Calculated properties

Compound, Method, Remark, log10 k_fwd (s⁻¹) at 200 °C, log10 k_fwd (s⁻¹) at 300 °C, log10 k_fwd (s⁻¹) at 400 °C, Base-10 logarithm of the per-site reverse rate constant in s⁻¹ at 300 °C and unit coverages
the reaction CHCHCCH* → CHCCHC* + H* on Rh(100), harmonic transition-state theory on optB88-vdW//rev-vdW-DF2, the same calculation in rev-vdW-DF2 missed its lab check on barriers, 6.0, 7.3, 8.2, 7.5